DFT results

1. cubic Co₂MnSi(110) on monoclinic Pb₂O₃(100): r²SCAN+rVV10 shortest distance across 1.89 Å, interface dipole -0.263 eV
2. film of hexagonal MoSe₂(0001) on trigonal BaMg₂As₂(0001): r²SCAN+rVV10 with HSE06 band edges valence offset (film less substrate) -0.868 eV, conduction offset (film less substrate) -1.04 eV